Formula & Symmetry & System & Method & Remark & Result \\
\hline
Ni3C & Pnma & - & LDA & - & average distance from each atom to its closest neighbor 1.901 Å; average of the 2 shortest interatomic distances from the Ni site 1.919 Å \\
Fe$_{2}$Sb (iron antimonide) & P4/nmm, No. 129 & at the lattice parameters of Fe$_{2}$As & PBE & - & average distance from each atom to its closest neighbor 2.390 Å; average of the 9 shortest interatomic distances from the Sb site 2.597 Å \\
1:2 ordered perovskite barium magnesium niobate & - & uniaxial strain ∥ [0001]: -3.6%, transverse dimensions constant & r2SCAN & - & average distance from each atom to its closest neighbor 2.139 Å; minimum distance from Nb to its nearest neighbors 1.915 Å; longest Nb–neighbour distance in the first coordination sphere 2.075 Å \\
Fe$_{5}$Co$_{6}$Pt intermetallic & Pmmm, No. 47 & +3.6% [100]/[001] shear strain & LDA & - & average distance from each atom to its closest neighbor 2.355 Å; minimum distance from Fe to its nearest neighbors 2.307 Å; longest Fe–neighbour distance in the first coordination sphere 2.900 Å \\
hafnia & Pa-3, No. 205 & - & PBEsol & doubtful & average distance from each atom to its closest neighbor 2.093 Å; cell length a 5.127 Å; average of the 6 shortest interatomic distances from the Hf site 2.093 Å \\
TiCrCN & P4/mmm & on the lattice of TiHfCN & PBE & - & average distance from each atom to its closest neighbor 2.217 Å; average of the 6 shortest interatomic distances from the Cr site 2.228 Å \\
SnPSe$_{3}$ & C2/m, No. 12 & at the lattice parameters of SnPS$_{3}$ & rev-vdW-DF2 & - & average distance from each atom to its closest neighbor 2.353 Å; average distance from the Se site to its first coordination shell 2.214 Å \\
gallium antimonide & F-43m, No. 216 & at the lattice parameters of GaBi & PBE & - & average distance from each atom to its closest neighbor 2.795 Å; average of the 4 shortest interatomic distances from the Sb site 2.795 Å \\
MnNb4C2S4 & No. 10 & +3% [100] uniaxial strain, lateral dimensions fixed & PBEsol & - & average distance from each atom to its closest neighbor 2.260 Å; minimum distance from C to its nearest neighbors 2.193 Å; longest C–neighbour distance in the first coordination sphere 2.263 Å \\
NaVO$_{2}$ (sodium vanadium oxide) & C2/m, No. 12 & +2.4% equibiaxial strain in (100), other strain components zero & PBEsol & - & average distance from each atom to its closest neighbor 2.116 Å; minimum distance from Na to its nearest neighbors 2.376 Å; longest Na–neighbour distance in the first coordination sphere 2.385 Å \\
TiWN$_{2}$ (titanium tungsten nitride) & P4/mmm, No. 123 & at the lattice parameters of TiNbN$_{2}$ & PBEsol & - & average distance from each atom to its closest neighbor 2.146 Å; average of the 6 shortest interatomic distances from the W site 2.151 Å \\
AuSn$_{4}$ intermetallic & Ccce, No. 68 & at the lattice parameters of NiSn$_{4}$ & PBEsol & - & average distance from each atom to its closest neighbor 2.765 Å; average of the 8 shortest interatomic distances from the Au site 2.789 Å \\
molybdenum diselenide & - & sheet, at the lattice parameters of MoS$_{2}$ & PBEsol & - & average distance from each atom to its closest neighbor 2.495 Å; z$_{max}$ − z$_{min}$ of the atomic positions 3.430 Å; average of the 3 shortest interatomic distances from the Se site 2.495 Å \\
wurtzite aluminum arsenide & - & +3.6% equibiaxial strain in (10-10), other strain components zero & PBEsol & - & average distance from each atom to its closest neighbor 2.496 Å; minimum distance from Al to its nearest neighbors 2.496 Å; longest Al–neighbour distance in the first coordination sphere 2.544 Å \\
ordered InSe$_{0.5}$S$_{0.5}$ & R3m, No. 160 & +3.38% [1-100]/[0001] shear strain & PBE+D3(BJ) & - & average distance from each atom to its closest neighbor 2.596 Å; minimum distance from Se to its nearest neighbors 2.637 Å; longest Se–neighbour distance in the first coordination sphere 2.642 Å \\
In$_{2}$SbBi & R3m, No. 160 & +1.6% equibiaxial strain in (0001), other strain components zero & PBEsol & - & average distance from each atom to its closest neighbor 2.876 Å; minimum distance from Bi to its nearest neighbors 2.917 Å; longest Bi–neighbour distance in the first coordination sphere 2.925 Å \\